At the HISS level, the (001) surface of FeNi2 (Cmcm) (film 8.7 angstroms in thickness) (remark: doubtful: it includes the strain energy of another functional's geometry) shows a surface formation energy of 1.53 J/m².

According to hybrid DFT (HSE06), the (010) surface of Y2ScIn3Se6 (C2/m) (film 18.0 angstroms in thickness) has a surface formation energy of 0.61 J/m².